transition-state theory on r2SCAN+rVV10 predicts that the reaction [C4H9O3P]H* + MoOCl4 → [C4H9O3P]MoOCl3* + HCl at a full inhibitor layer of butylphosphonic acid (bound by BuPO3H2 + OH* → PC4H10O3* + H2O; 3.4 per nm²) on OH-terminated amorphous SiO2 (4.1 OH nm⁻²) (1.45 nm² periodic slab, gas held at 10 Pa) (remark: not checked against measurements; an unconfirmed saddle; one patch of a glass that a learned potential made; the slab has a lower form; with estimated vibrations) has an activation energy for reaction out of the adsorbed state from the Arrhenius equation at 400 °C of 0.90 eV, a log10 of the prefactor of the reaction from the adsorbed state in s⁻¹ at 400 °C of 12.6, a base-10 logarithm of the unimolecular rate constant from the adsorbed state in s⁻¹ at 400 °C of 5.8 and a log10 of the reactive uptake coefficient at 400 °C of -6.1.